Computed values

Calculations on ReB2-type MnB₂ with r2SCAN yield a net magnetic moment μ of 0.0 μ_B/atom. In the lab, MnB2 (AlB2 type, P6/mmm) shows a saturation moment per atom of 0.0833 μB (bulk magnetic measurements).